Calculated properties

| Formula | Space group | System | Functional | Remark | Result |
|---|---|---|---|---|---|
| otherwise H-covered Si(110) | - | gain peak (mostly the Si-H stretch of SiH bonded to three Si) in the infrared difference spectrum (after less before, reacting groups only, field normal to the surface, 20 cm-1 line width) of the step Si2H5* → SiH* + SiH4(g) (at two bonded surface atoms (Si-Si2H5 and Si-H)), 1.3 nm² cell | r2SCAN+rVV10 | the product may have lower forms | ν̃_harm 2183 cm-1 |
| beta-silicon nitride | P6_3/m | (C_Si + B_Si) complex, charge +1, Cs symmetry, local vibrational mode: the highest of 4 found about its light atoms, mainly a stretch of N-C | r2SCAN | further local modes may be missing | ν_harm 1281 cm-1; harmonic frequency with ¹³C substituted for ¹²C at the defect C atom 1250 cm-1; harmonic LVM frequency for ¹⁵N instead of ¹⁴N at one nitrogen located 1.38 Å from the defect carbon 1272 cm-1 |